First-principles data

At the DFT-r2SCAN level, B2 YRh shows a density of states at the Fermi level of 0.44 per eV per atom.